DFT results

## PtTa2Te3Se3 in Cm
r2SCAN+rVV10 results
formation energy: -0.6 eV per atom

## K2HfH6 in P-62m
r²SCAN results
formation energy: -0.4 eV per atom

## Cu2Sb3 in R-3c, no. 167
OFR2 results
remark: doubtful: it includes the strain energy of another functional's geometry
formation energy: 0.1 eV per atom

## SrMnRhGe2 in I-4m2, no. 119
r²SCAN results
remark: doubtful: it includes the strain energy of another functional's geometry
formation energy: -0.6 eV per atom

## ScTiIr in P-62m, no. 189
PET-MAD-S 1.6 (machine-learned potential) results
formation energy: -0.8 eV per atom

## Ba2AgO3 in Immm, no. 71
r2SCAN+rVV10 results
formation energy: -2.1 eV per atom

## BaAl2Sn2 in P4/nmm
GGA-PBEsol results
formation energy: -0.3 eV per atom

## SnBiSe3 in R-3, no. 148
PET-OMAD-S+D3(BJ) (machine-learned potential) results
formation energy: -0.3 eV per atom

## Tl2VClF5 in I4mm, no. 107
SCAN+rVV10 results
remark: doubtful: it includes the strain energy of another functional's geometry
formation energy: -2.4 eV per atom

## ordered PbS0.2Te0.8 in C2/m, no. 12
GGA-PBEsol results
formation energy: -0.4 eV per atom

## Cs2TaBr6 in P-3m1, no. 164
LDA results
remark: doubtful: it includes the strain energy of another functional's geometry
formation energy: -1.6 eV per atom

## TiNbGaC in P-6m2, no. 187
r²SCAN results
formation energy: -0.8 eV per atom

## HfMo3S4Te2Se2 in Cm, no. 8
PET-MAD-S 1.6 (machine-learned potential) results
formation energy: -0.9 eV per atom

## LaPdMnGe2 in I-4m2
SevenNet-l3i5 (machine-learned potential) results
formation energy: -0.7 eV per atom

## Sn2PtS5Se in Cm, no. 8
vdW-DF-C09 results
remark: doubtful: it includes the strain energy of another functional's geometry
formation energy: -0.5 eV per atom

## VCr3Rh20 in Fmm2, no. 42
r2SCAN+rVV10 results
formation energy: -0.1 eV per atom

## FeCo2Pt5Ni2 in P2/m, no. 10
HSE results
remark: doubtful: it includes the strain energy of another functional's geometry
formation energy: -0.4 eV per atom

## Sc8RuCu2 in C2/m, no. 12
r²SCAN results
formation energy: -0.3 eV per atom

## LiBaInCl6 in P312
r2SCAN+SOC results
remark: doubtful: it includes the strain energy of another functional's geometry
formation energy: -2.0 eV per atom

## Ag2SnTe3 in Fdd2
PET-OMat-S (machine-learned potential) results
formation energy: -0.2 eV per atom

## Ti8Ni2CuAg in I4/mmm, no. 139
vdW-DF-cx results
remark: doubtful: it includes the strain energy of another functional's geometry
formation energy: -0.2 eV per atom

## AsPSe3 in C2/m, no. 12
PBEsol+D3(BJ) results
remark: doubtful: it includes the strain energy of another functional's geometry
formation energy: 0.0 eV per atom

## Be2Zr in P6/mmm
HSE results
remark: doubtful: it includes the strain energy of another functional's geometry
formation energy: -0.2 eV per atom

## Y4Ga2N in I4/mmm, no. 139
GGA-PBEsol results
formation energy: -0.9 eV per atom